formula; symmetry; system; method; remark; result
dangling bond on an As atom back-bonded to two Ga atoms close to the As-terminated GaAs(001)/Al₂O₃ interface; -; 0.7 Å into the GaAs from interface 1, the upper As-terminated (001) face of GaAs against Al2O3, total charge 0, reaction: among the atoms of As-H + HF, a step that breaks As-H and F-H and forms As-As and H-H; r2SCAN+rVV10; "one path at one site in one model; a more direct path may be much lower; a doubtful saddle; no saddle lies above both ends; not checked against measurements"; activation energy for the reverse reaction, E_a,r 1.36 eV
OOH adsorbed on Ir(111) precovered with 1.9 (MeCp) per nm²; -; 1.61 nm² cell; optB88-vdW//rev-vdW-DF2; "the same calculation in rev-vdW-DF2 missed its lab check on clean surfaces; an adsorbed state may be short-lived"; formation energy ΔE_f with respect to gaseous H₂O and H₂ 2.80 eV
clean rutile SnO₂(110) surface; -; recoil ejection of O from the surface, O recoil at polar 50° from the outward normal, random open azimuth, O outermost with 2 bonds to surface Sn atoms, 1.29 nm² slab cell, 0 K; r2SCAN+rVV10 on r2SCAN geometries; "not checked against measurements; not converged with the k-mesh"; vertical dissociation energy for removing a neutral oxygen atom at fixed geometry 5.60 eV
Ru1 Ti1; Pm3̄m; vacancy-mediated migration of Y, Y substituting for Ru together with an Ru vacancy as the initial state, whose lowest-energy solute-vacancy complex places Y on an Ti site; PBEsol on r2SCAN geometries; "the same calculation in r2SCAN missed its lab check; a structure wasn't relaxed in its final electronic state; may not be converged with the cell's size; an upper bound"; Q at fixed vacancy concentration 3.43 eV
association complex formed by NiCl₂ and AlH(CH₃)₂ in the gas phase before they exchange ligands to yield NiHCl and Al(CH₃)₂Cl; -; S = 1; ωB97X-D3(BJ); -; "Al–Cl distance (bond formed in the reaction) 2.29 Å; Mayer bond order of the new Al–Cl bond made by the reaction 0.59"
amorphous Ru30Ta45C25; -; melt-quenched; DFT-PBEsol; a learned potential made the glass; "typical C–C nearest-neighbor distance 3.00 Å; typical nearest-neighbour distance from C to Ru 2.09 Å; typical nearest-neighbour distance from C to Ta 2.14 Å; typical Ru–Ru nearest-neighbor distance 2.66 Å; typical nearest-neighbour distance from Ru to Ta 2.59 Å; typical Ta–Ta nearest-neighbor distance 2.88 Å"
Zn₂SnO₄ (P₄₁₂₂) doped with 1.5×10^21 cm^-3 Si on Sn sites (12.5% substitution); -; periodically doped with neutral impurities, r2SCAN cell parameters from before doping; DFT-r2SCAN; not checked against measurements; "mean stress-free linear lattice strain -0.700 %; relative change in lattice parameter c on relaxing the cell -0.762 %; strain normal to the c axis if the cell were allowed to relax -0.669 %; dopant-induced linear strain normalized to dopant density -4.53 Å^3; calculated change in E_g due only to the lattice strain from the dopants 0.089 eV"
(0001)-oriented AlN with three-quarters of a monolayer of fluorine atoms, referenced to the topmost aluminum layer; -; "surface Al atom (bonded to 3 N, and to F of the adsorbate; 1.8 Å below the adsorbate-free surface's top heavy atom; one of 2 alike) beside intact adsorbed WF6, at a coverage of 1.00/nm²"; r2SCAN on r2SCAN+rVV10 geometries; "the slab has an unscreened polarization field; a bond of the surface opens"; "ground-state partial charge on Al from Bader analysis 2.43 e; Bader charge of Al with the core hole (hole charge included) 2.77 e; initial-state Al 2p3/2 CLS range over like atoms (max − min) 0.18 eV"
gas-phase dissociative ionization e⁻ + Hf(SiH3)(NMe2)3 → Hf(NMe2)3 + SiH3⁺ + 2 e⁻; -; -; r2SCAN-D4//ωB97X-D3(BJ); not checked against measurements; thermochemical reaction threshold ΔE(0 K) 11.28 eV
decomposition of surface-bound CNH to surface-bound CN and H on Si-terminated IrSi(011) (b < a < c) bearing an Si precoverage of 15.3 per nm²; -; supercell area of 1.57 nm²; optB88-vdW//rev-vdW-DF2; "the same calculation in rev-vdW-DF2 missed its lab check on clean surfaces' barriers; the surface itself rearranges; the barrier may be far too high, as the path may not begin at the reactant's lowest pose; the layer is metastable"; reverse activation energy relative to the separately adsorbed products 1.64 eV
β-silicon nitride; P6₃/m; O–H defect pair (O_N–Hᵢ), 3-fold Si-coordinated N site, mean distance 1.73 Å, total magnetic moment 0 μB for q = +2 and 1 μB for q = +1; DD-r2SCAN; "one charge is never the lowest (negative U); the pair isn't bound at some charges; such values missed their lab check"; PL band width W(0 K) for hole capture by the +1 state 0.63 eV
monoclinic hafnium oxide; -; Ca–Ti defect pair (Ca_Hf–Ti_Hf), charge -1, spin 1/2, about C1 symmetry, nucleus: Ti with 6 O at 1.84 to 2.16 Å, part of the defect, 2.78 Å from the atom with the most spin; r2SCAN on HSE06 geometries; "not checked against measurements; this charge is never the stable one"; quadrupole coupling constant eQV_zz/h for titanium-47 -20.7 MHz
a-InZnO (In:Zn = 1:5); -; "O atom (bonded to 4 Zn; 2.59 Å from the defect) at an O vacancy holding two H (charge 0; as two H on metals; the missing O was bonded to 4 Zn; nearest metals Zn at 1.7 Å, Zn at 2.0 Å, Zn at 2.1 Å, Zn at 2.6 Å and In at 3.1 Å)"; DFT-r2SCAN; "such values missed their lab check; a learned potential made the glass"; "¹⁷O NMR quadrupolar coupling parameter C_Q 0.94 MHz; η_Q 0.78"
CH₃OH(ads) → CH₃O(ads) + H(ads) on acetylacetonate-covered Mo(321) (1.8 ligands/nm²); -; 1.67 nm² cell, acac: acetylacetonate; r2SCAN+rVV10//rev-vdW-DF2; "not checked against measurements; the layer has a lower arrangement that the search missed"; reaction energy with each species adsorbed separately -2.06 eV
an In vacancy with added 3 H near the interface of amorphous HfO2 on amorphous In2O3; -; 3.0 Å into the amorphous In2O3 from interface 1; DFT-r2SCAN; "one site in one model; includes a wider rearrangement of the stack; not checked against measurements"; energy change on passivation, atoms exchanged with H₂ molecules, Fermi level at midgap of amorphous In₂O₃ (negative if exothermic) -6.14 eV
a-GaZnO (Ga:Zn = 1:1); -; "O atom (bonded to 1 Ga and 2 Zn; 3.27 Å from the defect) at interstitial H (charge -1; as a hydroxyl; nearest metals Ga at 2.4 Å, Zn at 2.5 Å, Zn at 2.5 Å, Ga at 2.8 Å and Ga at 3.0 Å)"; LAK on r2SCAN geometries; "such values missed their lab check; a learned potential made the glass; metals trap two of the electrons; the sign means little, as η is near 1"; ¹⁷O NMR quadrupolar coupling parameter C_Q -3.92 MHz
c-silicon; -; Te–O defect pair (Te_Si–Oᵢ), N↑ − N↓ equivalent to 1 μB at q = +1 and 0 μB at q = 0; HISS; "depends on the cell's size; such barriers missed their lab check, and real ones can be far lower"; ΔE_b for e⁻ capture (Marcus), initial charge state +1 0.12 eV
Si–O bond cleavage in Si(OH)₃-OSi(OH)₃ (a cluster model of SiO₂) by HF in aqueous solution; -; 6 additional explicit water molecules, 1 M etchant, associative mechanism; ωB97M-V/SMD//B3LYP-D4; this method missed its lab check; "ΔG of the reactant complex vs. separated reactants (25 °C) 8.0 kJ mol⁻¹; G_rel of the 1st TS (forming Si–F bond, 25 °C, zero at separated reactants) 44.5 kJ mol⁻¹; ΔG(INT1, adduct) at 25 °C relative to separated reactants 25.7 kJ mol⁻¹; relative free energy of the second transition structure (H transfer) at 25 °C, with the sum of the isolated reactants set to zero 31.1 kJ mol⁻¹; relative Gibbs energy of the adduct INT2 (25 °C, separated reactants as zero) 30.0 kJ mol⁻¹; TS3 free energy vs. free reactants (Si-O bond rupture, 25 °C) 33.6 kJ mol⁻¹"
In_3/θ-TaN(0001):NH (1 ML, on the next N sites); -; most stable configuration found, no reaction with the surface; DFT-PBEsol; "the same calculation in r2SCAN+rVV10 missed its lab check; an idealized termination"; "island binding energy per atom with respect to well-separated adatoms (> 0 if bound) -0.17 eV; single-atom removal energy, referenced to an isolated adatom on the surface -0.27 eV; average binding energy per atom of the supported cluster, free-atom reference (positive = bound) 1.84 eV"
α-quartz SiO₂(0001) with a geminal silanol density of 9.7 × 10^14 OH/cm²; -; etch step (*O)2SiF2 + HF(g) + NH3(g) → (*O)SiF3 + *OH + NH3(g) (HF breaking the Si-O back bond, with NH3 as the proton's relay), 1.44 nm² supercell; r2SCAN+rVV10; the saddle covers only a later part of the step; "ZPE correction to E_a (from the adsorbed state) 0.00 eV; ΔZPE‡ (separated reactants → TS) 0.16 eV"
exit-channel complex of the protolysis WOF₄(g) + HBr(g) → WOBrF₃(g) + HF(g); -; multiplicity: singlet; ωB97X-D3(BJ); -; "ΔS with respect to the free reactants at 298 K and 1 bar -119.8 J/(mol K); Hirshfeld group charge Q of the atoms originating from the first reactant -0.09 e"
reaction RhCp(CO)* → Rh(Cp)* + CO* on Rh(100); -; -; RPBE//rev-vdW-DF2; "a ligand is bound by another atom than usual; an adsorbate's ring lies on the surface, and has nearly left its metal"; intrinsic activation energy of the surface step, from the adsorbed reactant 0.00 eV
K at an Ti site in a-Ti₃₅Al₁₅N₅₀; -; averaged over the different sites; DFT-r2SCAN; "not checked against measurements; a learned potential made the glass"; substitution energy with bulk K and bulk Ti as reference states 3.52 eV
diamond-cubic germanium; -; substitutional Tc, ground-state structure at each charge state q; DFT-HSE06; -; "formation energy change ΔE_form at the VBM for defect charge -1 and a -1.5% hydrostatic change in cell volume -9 meV; formation energy change ΔE_form at the VBM for defect charge -1 and a +1.5% hydrostatic change in cell volume 9 meV; formation energy relative to the unstrained crystal at -2% biaxial strain in the (001) plane, most stable orientation, defect charge -1, Fermi energy at the valence band edge -128 meV; formation energy relative to the unstrained crystal at +2% biaxial strain in the (001) plane, most stable orientation, defect charge -1, Fermi energy at the valence band edge -170 meV; formation enthalpy change of the defect in charge state -1 with uniaxial loading along [110] to -1% strain, preferred orientation, Fermi energy at the valence-band edge -73 meV; formation enthalpy change of the defect in charge state -1 with uniaxial loading along [110] to +1% strain, preferred orientation, Fermi energy at the valence-band edge -41 meV"
c-boron nitride; -; Mg–Si defect pair (Mg_B–Si_B), ground-state structure at each charge state q; DFT-r2SCAN; not checked against measurements; "V_rel (q = 0) 16.8 Å^3; min. slope of formation energy vs. (001) biaxial tensile strain across orientational variants of the defect, charge 0 -655 meV/%; largest (most positive or least negative) strain derivative of the formation energy among defect orientations, (001) biaxial tension, q = 0 -621 meV/%; dE_f/dε for uniaxial stress ∥ [110] (ε > 0 in tension, q = 0, min. over orientations) -349 meV/%; dE_f/dε for uniaxial stress ∥ [110] (ε > 0 in tension, q = 0, max. over orientations) -299 meV/%"
Mo/o-Hf₀.₅Zr₀.₅O₂/Mo stack in short circuit ((001)-oriented Pca2_1 film, (110)-oriented metal); -; 8 cation planes thick, ordered alloy, bcc Mo strained to fit the film, abrupt single-domain model, polarization counted from cubic fluorite, with Al in place of the metal of the electrode's first plane at its top interface, at the top electrode; LDA on r2SCAN+rVV10 geometries; "the same calculation in r2SCAN+rVV10 missed its lab check; an electrode reconstructed; includes any change in the interface's bonding"; electron barrier with polarization pointing away from the electrode minus that with it pointing toward the electrode 0.58 eV
ZrO₂(1̄11) (monoclinic, clean surface); -; "surface Zr atom (bonded to 6 O, and to Cl of the adsorbate; 1.3 Å below the adsorbate-free surface's top heavy atom; one of 4 alike) beside reacted WCl6 (split into Cl5W (on O and Zr) and Cl (on Zr)), at a coverage of 0.75/nm²"; r2SCAN on r2SCAN+rVV10 geometries; other products may be lower; "ground-state partial charge on Zr from Bader analysis 2.62 e; Bader charge of Zr with the core hole (hole charge included) 2.65 e; initial-state Zr 3d5/2 CLS range over like atoms (max − min) 0.46 eV"
Ge(001)-2x1:H; -; reaction SnCl2(g) + H* → SnHCl2* (insertion in a surface bond) at a surface Sn atom next to Ge, 2.56 nm² supercell; r2SCAN+rVV10; -; "d(Sn–Sn) at the TS (bond formed) 2.92 Å; transition-state interatomic distance of the Sn–H bond made in the reaction 1.89 Å; TS bond length of the Sn–H bond that is cleaved 2.22 Å; lower bound on the size of the imaginary frequency along the reaction coordinate at the TS 165 cm⁻¹"
In-Ga-Zn oxide (amorphous, 2:1:3 metal atomic ratio); -; "In atom (bonded to 6 O; 2.87 Å from the defect) at an O vacancy holding two H (charge +2; as one H on metal and a hydroxyl; the missing O was bonded to 4 In; nearest metals In at 2.2 Å, In at 2.2 Å, In at 2.5 Å, Zn at 3.0 Å and In at 3.1 Å)"; LAK on r2SCAN geometries; "such values missed their lab check, which had only other elements; a learned potential made the glass; includes a lasting rearrangement of the glass"; indium-115 quadrupolar coupling C_Q 225 MHz
OH/H₂O-terminated GaN(0001) (3:1, one ligand on every top Ga) after HF adsorption at 1.9 nm⁻²; -; reaction HF(g) → HF(surface, split or whole), 1.05 nm² supercell; rev-vdW-DF2//r2SCAN+rVV10; "not checked against measurements; a rebuilt layer, which a real surface needn't reach; the polar slab has an unscreened field; the starting surface has a lower form"; mean energy of reaction for building up this coverage from zero -1.41 eV
a-InGaO (In:Ga = 2:1); -; "H atom (neighbours In at 1.88 Å (which has 4 O), In at 2.21 Å (5 O); nearest O at 2.50 and 2.65 Å) at an O vacancy holding two H (charge 0; as two H on metals; the missing O was bonded to 4 In; nearest metals In at 2.2 Å, In at 2.2 Å, In at 2.3 Å, In at 2.4 Å and Ga at 3.7 Å)"; DFT-r2SCAN; "such values missed their lab check, which had only other elements; a learned potential made the glass"; "²H quadrupole coupling constant C_Q 0.035 MHz; η_Q 0.45"
silicon vacancy close to the Si(111)/Si₃N₄ interface; -; 4-fold Si-coordinated site in Si, 3.7 Å away from interface 1, E_F = E_V(Si), μ from elemental Si; DFT-r2SCAN; "one site in one model; not checked against measurements"; defect formation energy E_f for q = +2 2.72 eV